Computed values

We ran DD-PBE0 on HSE06 geometries on the carbon–nitrogen complex (C_O–N_O) in ordered Hf0.5Zr0.5O2 in #7 (polar orthorhombic phase, Hf and Zr in alternate (001) planes, charge 0, spin 1/2, on the O site with 2 Hf and 2 Zr at a mean 2.19 Å and the O site with 2 Hf and 2 Zr at a mean 2.19 Å, about C1 symmetry, nucleus: Hf with 6 O at 2.07 to 2.22 Å and 1 C at 2.38 Å, 2.38 Å from the atom with the most spin) (remark: the isotropic part lacks core polarization) and found that its isotropic hyperfine coupling constant of ¹⁷⁷Hf is 65.4 MHz and its ¹⁷⁷Hf anisotropic hyperfine parameter b (A∥ = a + 2b) is 5.37 MHz.
When the reaction O-H* + O-AlMe2* → (O)2AlMe* + CH4 (later ligand exchange; following O-H* + AlMe3 → O-AlMe2* + CH4; the grafted Al is bonded to one O and one OH of the surface) on hydroxylated monoclinic HfO2(-111), with 2.3 terminal OH and 2.3 bridging OH per nm² (1.31 nm² cell) is calculated with r2SCAN+rVV10, the highest occupied level of the slab relative to the vacuum level before the reaction is -6.57 eV, the lowest unoccupied orbital energy of the unreacted slab on the vacuum scale is -2.20 eV and the outward dipole change Δμ per cell (TS − initial surface) is 0.11 e Å.